Simulation summary

Q: What does DFT (PBE) give for a 2D form of Hf$_3$S$_4$Se$_2$ (+0.5% in-plane uniaxial strain perpendicular to the shortest lattice vector)?
A: The in-plane transverse strain is -0.091 %.

Task: estimate the GFN1-xTB (tight binding) result for trigonal Mo$_4$SSe$_7$ (space group No. 156) (biaxial ε$_∥$ = +1%, (0001) plane) (remark: doubtful: it relaxed to a cell whose proportions differ from the given one's by over 8%).
Answer: average electron effective mass 0.88 m_0

Q: What does DFT-LDA give for tetragonal Cr$_2$As (space group No. 129) (biaxial ε$_∥$ = +1%, (001) plane)?
A: The density of electronic states g(E) within roughly 0.4 eV on either side of the Fermi level is 1.056 states/eV per atom, the maximum spin magnetic moment on a single atom is 1.026 μ_B, the strain energy per atom is 3.003 meV/atom and the average in-plane normal stress (+ tensile, − compressive) is 3.486 GPa.
When unstrained Cr2As (P4/nmm) is measured, the ordered moment is 1.2 μB (for Cr, 77 K, Cr II site).

Task: estimate the DFT-LDA result for In2Ga2AlN5 (space group Imm2) (+1% biaxial strain in the (001) plane).
Answer: average electron effective mass 0.12 m_0